DFT results

the reaction CO* → C* + O* on Mo(110)
functional: harmonic transition-state theory on RPBE//rev-vdW-DF2
log10 of the forward rate constant in s⁻¹ (200 °C): 1.8
log10 of the forward rate constant in s⁻¹ (300 °C): 3.6
log10 of the forward rate constant in s⁻¹ (400 °C): 4.9
log10 of the backward rate constant in s⁻¹ (300 °C, per site at unit coverages): -7.8
log10 of the reaction probability per collision from the gas (300 °C): -0.2

reaction Si(CH3)3(N(C(CH3)(NCH3))(CH3))* → Si(CH3)2(N(C(CH3)(NCH3))(CH3))* + CH3* on Ru(0001)
functional: harmonic transition-state theory on r2SCAN+rVV10//rev-vdW-DF2
remark: the same calculation in rev-vdW-DF2 missed its lab check on barriers
log10 of the forward rate constant in s⁻¹ (200 °C): 7.2
log10 of the forward rate constant in s⁻¹ (300 °C): 8.1
log10 of the forward rate constant in s⁻¹ (400 °C): 8.7
log10 of the backward rate constant in s⁻¹ (300 °C, per site at unit coverages): -4.0
log10 of the reaction probability per collision from the gas (300 °C): 0.0

surface reaction IrO(CH2CHCH2)_ads → IrO_ads + CH2CHCH2_ads over Ir(111)
functional: harmonic transition-state theory on optB88-vdW//rev-vdW-DF2
remark: the same calculation in rev-vdW-DF2 missed its lab check on barriers
log10 of the forward rate constant in s⁻¹ (200 °C): 8.2
log10 of the forward rate constant in s⁻¹ (300 °C): 9.0
log10 of the forward rate constant in s⁻¹ (400 °C): 9.6
log10 of the backward rate constant in s⁻¹ (300 °C, per site at unit coverages): 3.5

the reaction RhCp(CO)2* + O* → RhCp(CO)* + CO2* on Rh(211)
functional: harmonic transition-state theory on r2SCAN+rVV10//rev-vdW-DF2
remark: the same calculation in rev-vdW-DF2 missed its lab check on barriers; a bond is so stretched that an adsorbate may be little more than its pieces; the saddle is only one stage's, and another may be higher; the barrier may be far too high, as the path may not begin at the reactant's lowest pose; DFT didn't follow the whole path; the slab's lower magnetic state isn't used
log10 of the forward rate constant in s⁻¹ (200 °C, per site at unit coverages): -3.9
log10 of the forward rate constant in s⁻¹ (300 °C, per site at unit coverages): -1.0
log10 of the forward rate constant in s⁻¹ (400 °C, per site at unit coverages): 1.0

the reaction AlH(CH3)2F* → AlH(CH3)2* + F* on Al-terminated RuAl(100)
functional: harmonic transition-state theory on r2SCAN+rVV10//rev-vdW-DF2
remark: the same calculation in rev-vdW-DF2 missed its lab check on barriers
log10 of the forward rate constant in s⁻¹ (200 °C): 5.9
log10 of the forward rate constant in s⁻¹ (300 °C): 7.1
log10 of the forward rate constant in s⁻¹ (400 °C): 8.0
log10 of the backward rate constant in s⁻¹ (300 °C, per site at unit coverages): 10.2